DFT results

When the neutral Vac(Pt) defect (next to 6 Hf, 2 Pt and 4 Si) in HfPtSi (P2_1/m) (36-site supercell, all Δμ = 0 relative to the elemental phases) is calculated with r2SCAN+SOC (remark: doubtful: it includes the strain energy of another functional's geometry), the ΔEf is 2.93 eV.
When the Bi(Cu) defect in Ca2CuO3 (Immm) (doped with 11.1% bismuth) is calculated with r2SCAN meta-GGA, the density of states N(E) averaged over approximately EF ± 0.4 eV is 0.153 states/eV per atom.
We ran r2SCAN meta-GGA on the (010) face of Co2Pt2NiAl (C2/m) (5.5-Å-thick slab) and found that its total magnetic moment per atom is 0.80 μB per atom.
When the (110) face of Ta2CN (Cmc2_1) (8.2-Å-thick slab) is calculated with mBEEF, the work function φ is 2.97 eV.
When the Ag(Po) defect in PoSe3 (Im-3m) (1-in-16 replacement) is calculated with optPBE-vdW (remark: doubtful: the k-mesh, or the interpolation on it, may be too coarse), the density of states N(E) averaged over approximately EF ± 0.4 eV is 0.492 states/eV per atom.
We ran HSE06 hybrid DFT on cubic ZnTe and found that its unit-cell edge length a is 6.146 Å. When it is measured, a = 6.103 Å (cubic).
When the Mg(Na) defect (site 1 of 2) in C14 Laves phase Na2Ba (P6_3/mmc) (1-in-24 replacement) is calculated with DFT (PBEsol), the density of states N(E) averaged over approximately EF ± 0.4 eV is 0.816 states/eV per atom.
We ran PET-MAD-S 1.6 (machine-learned potential) on Ba2LiCuAs2 (Amm2) and found that its atomic volume is 30.2 Å³ per atom.
We ran HSE06 hybrid DFT on Ti2WCo3AlGe2 (Pm) and found that its density of states N(E) averaged over approximately EF ± 0.4 eV is 0.339 states/eV per atom, its spin polarisation near the Fermi level is 4.77 % and its maximum atom-resolved spin moment is 1.695 Bohr magnetons.
We ran HSE06 hybrid DFT on ZrWSi (Pnma) and found that its computed electronic band gap is 0.00 eV.
When CaAlSiO4F (C2/c) is calculated with PBE0, the computed electronic band gap is 7.99 eV.
When RbCdBiBr5Cl (P1) is calculated with DFT (PBEsol), the formation enthalpy is -1.19 eV per atom.
We ran HSE06 hybrid DFT on the (0001) face of Ir3Rh (P6_3/mmc) (4.4-Å-thick slab) and found that its density of states N(E) averaged over approximately EF ± 0.2 eV is 0.756 states/eV per atom.
We ran r2SCAN meta-GGA on the (010) face of Ag2AlTe3 (Cc) (13.3-Å-thick slab) and found that its density of states N(E) averaged over approximately EF ± 0.2 eV is 0.692 states/eV per atom.
We ran DFT (PBEsol) on the (001) surface of FeGeO3 clinopyroxene (C2/c) (7.5 Å film) and found that its density of states N(E) averaged over approximately EF ± 0.2 eV is 0.268 states/eV per atom, its spin polarisation near the Fermi level is -90.90 % and its maximum atom-resolved spin moment is 3.454 Bohr magnetons.
When Mo3S2Se3Te (Cm) is calculated with r2SCAN+D3(BJ)-ATM+SOC, the computed electronic band gap is 0.92 eV.
When the neutral Vac(Bi) defect (site 2 of 3) in Cs4TlBi3 (Pmm2) (32-site supercell, all Δμ = 0 relative to the elemental phases) is calculated with DFT (PBEsol), the ΔEf is 1.35 eV.
We ran HSE06 hybrid DFT on the (010) face of ordered Cs0.4Li0.6At (C2/m) (9.6-Å-thick slab) and found that its average nearest-neighbor distance ⟨dNN⟩ is 3.041 Å, its slab thickness between the outermost nuclei is 8.722 Å and its shortest interatomic distance is 2.727 Å.
We ran HSE06+D3 on a freestanding sheet of Hf2ZrS3Se3 (P31m) (thickness 1 layer) (remark: doubtful) and found that its E_vac − E_VBM is 6.42 eV.
When Ca3Ag2Ge4 (C2/m) is calculated with r2SCAN meta-GGA, the lowest optical-branch frequency at the BZ center (negative for an imaginary mode) is 28.71 cm-1.
We ran r2SCAN meta-GGA on Ni2Cu3Ag3Al2 (Pm) and found that its atomic volume is 13.8 Å³ per atom.
When CaNbO4 (P-1) is calculated with TASK, the computed lowest direct band-gap energy E_dir is 4.017 eV.
We ran BEEF-vdW on Pd substituting for Cu in YbCuSb (P63/mmc) (1 in 8) (remark: doubtful: it includes the strain energy of another functional's geometry) and found that its substitutional energy is -0.64 eV.
We ran PET-OMAD-S+D3(BJ) (machine-learned potential) on ordered InAs0.5Sb0.5 (Pmc2_1) and found that its formation enthalpy is -0.05 eV per atom.